K2LiIrBr6 (space group P-3m1) by TM => conduction-band effective mass 0.86 m₀
CsBaSbBr6 (space group P312) by r²SCAN => conduction-band effective mass 1.19 m₀